Simulation summary

Cr₃Rb₂As₃ (space group Amm2) was studied in r²SCAN, where its log moment slope with log volume equals 0.45 and its hydrostatic bulk modulus equals 29.7 GPa.

Within r²SCAN, Mn₄Sc₄Si₇ (space group I4/mmm) is found to have a log moment slope with log volume of 2.23 and a hydrostatic bulk modulus of 111 GPa.